At the LDA on r2SCAN+rVV10 geometries level, an m-ZrO2 (111) slab in vacuum (P21/c, 2 cation layers) (unpassivated) (remark: not checked against measurements) shows a specific surface energy (mean of both faces) of 1.49 J/m², an E_rel (reference: bulk monoclinic P21/c) of 1151.4 meV per cation and a magnitude of the vacuum-level step across the film of 0.00 eV. According to LDA on r2SCAN+rVV10 geometries, an unsupported (110) nanosheet comprising 8 cationic layers of orthorhombic Pca21-HfO2 (1 by 2 cell, nothing adsorbed on either side, c is the polar direction) (remark: not checked against measurements) has a specific surface energy (mean of both faces) of 1.87 J/m², an E_rel (reference: bulk monoclinic P21/c) of 582.0 meV per cation, an energy of the parent bulk crystal relative to the bulk monoclinic (P21/c) phase of 48.6 meV per cation and a magnitude of the vacuum-level step across the film of 0.00 eV.